crystal & symmetry & system & functional & remark & result & experimental value \\
\hline
InGaAs2 & P3m1 & - & PBEsol0 & - & calculated energy band gap 1.07 eV & Ga0.5In0.5As (alloy, F-43m): band gap 0.72 eV (polycrystal, 300 K, direct, n = 5e16 to 2.5e18 cm-3, photoconductivity) \\
aluminum niobate & #216 & fixed AlVO4 cell & HISS & - & calculated smallest valence-to-conduction band gap at the same k-point 7.452 eV & - \\
Cd4PbTe5 & R3m & - & MACE-MPA-0+D3(BJ) (machine-learned potential) & - & ΔE_f -0.29 eV/atom & - \\
zinc tin phosphide & #115 & 2 GPa & r²SCAN & - & V/N 22.0 A^3/atom & - \\
Al3Cu2Ta3 & #156 & - & PET-OMat-S (machine-learned potential) & without LO-TO splitting & maximum zone-center phonon frequency (no LO-TO splitting) 331 1/cm & - \\
Al2GaInP4 & #111 & +2.4% uniaxial strain parallel to [001] & DD-r²SCANH & - & calculated smallest valence-to-conduction band gap at the same k-point 2.281 eV & - \\
Sn2Zr & #63 & - & HSE & - & calculated energy band gap 0.00 eV & - \\
Y2AgO2 & Fmmm & - & r²SCAN & - & DOS within ~0.4 eV of E_F 0.182 states/eV per atom & - \\